We ran r²SCAN on a Ga atom (neighbours O at 1.84, 1.87 and 1.92 Å; H at 1.60 Å; nearest metal Ga at 3.07 Å; 1.6 Å from the defect) at interstitial H (charge -1; as H on metal; nearest metals Ga at 1.6 Å, Zn at 2.1 Å, Ga at 3.2 Å, Zn at 3.4 Å and In at 3.7 Å) in amorphous InGaZnO4 with a low mass density of 4.75 g cm⁻³ (remark: such values missed their lab check; a learned potential made the glass; usually not the lowest form at this charge) and found that its ⁷¹Ga quadrupolar coupling constant C_Q is 14.6 MHz and its EFG asymmetry parameter η is 0.77.